Computed values

Crystal; System; Method; Remark; Middle anion height relative to the mean metal height, up positive, at s = 0.31 Å [angstrom]; Middle anion height relative to the mean metal height, up positive, at s = 0.54 Å [angstrom]; Middle anion height relative to the mean metal height, up positive, at s = 0.82 Å [angstrom]; Middle anion height relative to the mean metal height, up positive, at s = 1.1 Å [angstrom]; Middle anion height relative to the mean metal height, up positive, at s = 1.4 Å [angstrom]; Middle anion height relative to the mean metal height, up positive, at s = 1.61 Å [angstrom]
an α-In2Se3-type monolayer of Ga2S2Se (S-Ga-Se-Ga-S from the bottom); uniform polarization reversal at fixed lattice, starting with the fourfold metal below and sixfold above, s is the path length over all atoms; r2SCAN+rVV10; not checked against measurements; 0.33; 0.31; 0.28; 0.22; 0.16; 0.11